Simulation summary

According to r²SCAN0, K6MnSe4 (P63mc) (spins alternating (0001) planes) has a magnetic moment of 0.00 μB per atom.
At the DFT (PBEsol) level, CsCl-type ErMg shows a magnetic moment of 1.17 μB per atom.
At the DFT (PBE) level, orthorhombic Ni2Pd (No. 71) shows a magnetic moment of 0.56 μB per atom.
At the DFT-LDA level, cubic lanthanum cobaltate (under 3 GPa) shows a magnetic moment of 0.27 μB per atom. Experimentally, LaCoO3 (phase not stated) has a saturation moment per atom of 0.14 μB (film, 10 K, epitaxially strained on LSAT(111)).
According to PBE+U, orthorhombic VTi2Ca3O9 (No. 63) has a magnetic moment of 0.07 μB per atom.
According to DFT-LDA, hexagonal TiCo6SiGe5 (No. 183) has a magnetic moment of 0.00 μB per atom.
According to DFT (PBE), monoclinic Al2CoIr (No. 4) has a magnetic moment of 0.12 μB per atom.
At the AM05 level, tetragonal CrNaN2 (No. 122) ((001) plane strained biaxially by +1.6%, remaining dimensions unchanged) shows a magnetic moment of 0.19 μB per atom.
According to PBE+U, RbK2FeO3 (C2/m) has a magnetic moment of 0.00 μB per atom.
According to DFT (PBE), triclinic V2NbTaO8 (No. 2) (FM) has a magnetic moment of 0.33 μB per atom.
According to LAK, hexagonal VWSe4 (No. 187) has a magnetic moment of 0.16 μB per atom.
At the WC level, orthorhombic Ni2PtCo (No. 65) shows a magnetic moment of 0.85 μB per atom.